First-principles data

Calculations on In$_3$AlAs$_2$Sb$_2$ (space group Pmm2) with DFT (r2SCAN) (remark: without LO-TO splitting) yield a highest zone-center phonon frequency of 325 cm-1.

Calculations on C$_{18}$Br$_6$ (space group Fdd2) (pressure: 4.5 GPa) with GW (G₀W₀@PBEsol) yield a calculated smallest direct gap of 2.050 eV.

Calculations on AlAsSSe$_3$ (space group P1) (+0.8% strain applied along the [010] axis) with hybrid DFT (HSE06) yield a calculated band gap of 1.98 eV.

Calculations on CdInPS (space group R3m) with B3LYP yield a volume of 26.8 Å³/atom.

Calculations on pseudocubic cadmium indium selenide with PET-OMat-S (machine-learned potential) yield a bulk modulus of 28 GPa.

With AM05, we obtain for CrPt$_4$AuP (space group P4/mmm) a density of states within about 0.2 eV of the Fermi level of 0.742 states/eV per atom, a spin polarisation near the Fermi level of 65.48 % and a largest spin moment on one atom of 3.240 μB.

Calculations on FeIr$_4$Mg$_3$ (space group P4/mmm) with DFT (PBEsol) yield a net magnetic moment of 0.38 μB/atom.

Calculations on Pt$_4$Ni (space group I4/mmm) with DFT (PBEsol) (remark: doubtful) yield a spin polarisation near the Fermi level of -10.19 %.

With MACE-MPA-0 (machine-learned potential), we obtain for ordered Zr$_{1.5}$Ti$_{1.5}$Sn (space group P$\bar{6}$m2) a formation energy of -0.30 eV/atom.

With DFT (PBEsol), we obtain for Mn2RhSe4 (space group C2/m) (spins 120° spiral) a largest spin moment on one atom of 2.798 μB and an energy relative to the parallel start of 20.37 meV per Mn atom.

With r²SCAN+rVV10, we obtain for Ge$_2$Bi$_2$S$_5$ (space group P$\bar{3}$m1) (14% unlike-species pairs, P$\bar{3}$m1 ordering) a density of 5.650 g/cm³, a mean distance to the nearest neighbour of 2.649 Å, a lattice constant a of 3.869 Å and a lattice constant c of 32.81 Å.

With SCAN, we obtain for C$_{12}$H$_{12}$S$_4$ (space group P2$_1$/c) (pressure: 2 GPa) a hole mass (harmonic mean over directions) of 0.707 m_e.

When Bi2GeTe4 (R-3m) is measured, the formation enthalpy is -114 kJ/mol. Calculations on Bi$_2$GeTe$_4$ (space group I$\bar{4}$m2) with DFT (LDA) (remark: doubtful: it includes the strain energy of another functional's geometry) yield a formation energy of -0.02 eV/atom.

With WC, we obtain for SnSi$_5$C$_6$ (space group R3) (-3% strain applied along the [0001] axis) a calculated smallest direct gap of 2.807 eV.

Calculations on ordered Si$_{2.5}$Ge$_{1.5}$C (space group Cm) (pressure: 6 GPa) with GFN1-xTB (tight binding) yield a density of states within about 0.2 eV of the Fermi level of 0.083 states/eV per atom.

With DFT (r2SCAN), we obtain for BaNiGa$_2$ (space group Cmcm) (shear strain of +2.25% between the [001] and [010] directions) a mean distance to the nearest neighbour of 2.639 Å, a shortest distance from Ni to its first shell of neighbours of 2.449 Å and a longest distance from Ni to its first shell of neighbours of 2.492 Å.